Computed values

| crystal | case | method | remark | adsorption energy (negative if bound) [eV] |
|---|---|---|---|---|
| CO on the α-cristobalite SiO₂(101) facet with 4.9 Si–CH₃ moieties per nm² | non-dissociative adsorption, θ = 0.61 nm⁻² | rev-vdW-DF2//r2SCAN+rVV10 | not checked against measurements; at best metastable, as a reacted form is lower in r2SCAN+rVV10 | -0.11 |